Compound; Symmetry; System; Functional; Remark; Result
tetragonal Ta2NbAu; P4/mmm; -; DFT-PBEsol; -; formation energy -0.07 eV/atom
monoclinic HfNb; P2_1/m; -; DFT-HSE06; -; volume 20.2 Å³/atom
tetragonal Hf3PtCu2; P4/mmm; -; SevenNet-l3i5 (machine-learned potential); -; lowest optical phonon at the zone centre (negative if imaginary) 50.77 cm⁻¹
LaCuSnS3; P21/m; -; DFT-PBEsol; -; "density 5.071 g/cm³; mean distance to the nearest neighbour 2.466 Å; lattice constant a 4.035 Å; lattice constant b 10.78 Å; lattice constant c 6.597 Å; β of the conventional cell 107.7 °"
tetragonal Ca4BiTe2Br; I4/mmm; P = 2 GPa; DFT-HSE06; -; calculated smallest direct gap 1.631 eV
triclinic HgGaBr4; P-1; P = 1.5 GPa; HSE06+D3(BJ); without LO-TO splitting; highest zone-center phonon frequency 305 cm-1
rhombohedral Sr2Y; R-3m; lattice fixed to that of Sr2Ca; DFT-HSE06; -; "density of states within about 0.2 eV of the Fermi level 1.959 states/eV per atom; mean Fermi velocity 2.036 10⁵ m/s"
BaPO3; Fm-3m; -; SCAN; doubtful: it includes the strain energy of another functional's geometry; formation energy -2.16 eV/atom